Computed values

θ-Al₂O₃ (space group C2/m), silicon–magnesium defect pair (Si_{Al}–Mg_{Al}), energetically preferred configuration in each charge state | HSE06 (remark: the pair may not be bound; a charge isn't stable at this strain; not checked against measurements) | change in formation energy at +2% biaxial strain in the (001) plane (charge -2, Fermi level at the valence band top): -223 meV